Simulation summary

## reaction Al(CH3CH(CH2)CH3)3* + ScCp2Cl* → Al(CH3CH(CH2)CH3)3Cl* + ScCp2* on Al/Sc-terminated Al3Sc(111)
rev-vdW-DF2 results
remark: this method missed its lab check; the path may rise further; only an estimate, as no saddle converged
activation barrier from the separately adsorbed reactants: 0.65 eV

## surface step CH2CHCCH* + O* → CHCHCCH* + OH* on the (211) face of iridium
RPBE//rev-vdW-DF2 results
activation barrier from the separately adsorbed reactants: 1.60 eV

## cyclo[C(CH)CHCHCHCH](ads) + O(ads) → cyclo[C(C)CHCHCHCH](ads) + OH(ads) on Rh(211)
optB88-vdW//rev-vdW-DF2 results
remark: the same calculation in rev-vdW-DF2 missed its lab check
activation barrier from the separately adsorbed reactants: 0.85 eV

## the reaction NH3* + O* → NH2* + OH* on Ru(0001)
RPBE//rev-vdW-DF2 results
activation barrier from the separately adsorbed reactants: 1.13 eV

## surface step CH2C(C)CH2* + O* → CH2C(C)CH* + OH* on the (111) face of molybdenum
RPBE//rev-vdW-DF2 results
activation barrier from the separately adsorbed reactants: 0.80 eV

## surface step CH2CN* + O* → CHCN* + OH* on the (111) face of nickel
r2SCAN+rVV10//rev-vdW-DF2 results
remark: the same calculation in rev-vdW-DF2 missed its lab check
activation barrier from the separately adsorbed reactants: 1.20 eV

## SiH4* + Cl* → SiH3* + HCl* on Si-terminated Mo3Si(110)
RPBE//rev-vdW-DF2 results
activation barrier from the separately adsorbed reactants: 1.38 eV

## TaNCl2* + H* → TaNCl* + HCl* on the N-terminated ε-TaN(10-11) surface
optB88-vdW//rev-vdW-DF2 results
remark: the same calculation in rev-vdW-DF2 missed its lab check; only an estimate, as no saddle converged; a reactant or product has no intact minimum
activation barrier from the separately adsorbed reactants: 4.14 eV

## Al(CH3)3Cl(ads) + Ti(CH3)Cl2(ads) → Ti(CH3)2Cl2(ads) + Al(CH3)2Cl(ads) on Al-terminated γ-TiAl(110)
r2SCAN+rVV10//rev-vdW-DF2 results
remark: the same calculation in rev-vdW-DF2 missed its lab check; the energy of spin polarization is rev-vdW-DF2's; the saddle is only one stage's, and another may be higher; DFT didn't follow the whole path; the slab's lower magnetic state isn't used
activation barrier from the separately adsorbed reactants: 0.23 eV

## surface step H2O* + I* → HI* + OH* on the (111) face of copper
rev-vdW-DF2 results
remark: this method missed its lab check
activation barrier from the separately adsorbed reactants: 1.68 eV

## surface step CHCHC(CHC)CHCH* + O* → CHCHC(CHC)CHC* + OH* on the (0001) face of cobalt
r2SCAN+rVV10//rev-vdW-DF2 results
remark: the same calculation in rev-vdW-DF2 missed its lab check; its magnetic state may differ from rev-vdW-DF2's
activation barrier from the separately adsorbed reactants: 1.30 eV

## reaction H2O* + O* → 2 OH* on Al-terminated θ-CuAl2(001)
RPBE//rev-vdW-DF2 results
activation barrier from the separately adsorbed reactants: 0.05 eV